First-principles data

[r²SCAN] VRhPt2 (Amm2): magnetic moment = 0.05 μB/atom
[r²SCAN] LaYGaAl (Amm2): magnetic moment = 0.10 μB/atom
[r2SCAN+U+rVV10] RbMgMoCl6 (P312): magnetic moment = 0.33 μB/atom
[r2SCAN+U] alpha-dinickel diphosphate: magnetic moment = 0.09 μB/atom
[r2SCAN+rVV10] Na(NO3)2(O2) (P-1): magnetic moment = 0.00 μB/atom
[r²SCAN] ZrNb3Fe8 (R3m): magnetic moment = 1.40 μB/atom
[r2SCAN+U] CaMgCrO4F (C2/c): magnetic moment = 0.00 μB/atom
[r2SCAN+U] Ba2CaYCo8O14 (P1): magnetic moment = 0.00 μB/atom
[r2SCAN+rVV10] Tl3Sr2NpS6 (C2/m): magnetic moment = 0.00 μB/atom
[r²SCAN] Sc4MgHf (P4/mmm): magnetic moment = 0.00 μB/atom
[r2SCAN+U] NaCrHf2F11 (P-1): magnetic moment = 0.27 μB/atom
[r2SCAN+rVV10] rock-salt plutonium bismuthide: magnetic moment = 0.00 μB/atom